First-principles data

According to DFT (PBEsol), a Ba dopant on a C site in 4H-SiC (space group P6_3mc, #186) (4H polytype, hexagonal (h) C site, charge +2, 2 unpaired electrons) (remark: from a small supercell, whose images affect the defect strongly; sensitive to a small gap between the defect's levels) has a longitudinal force constant ΦL(Ba–Si) for the 4 Si atoms nearest to Ba of 7.3 eV/Å².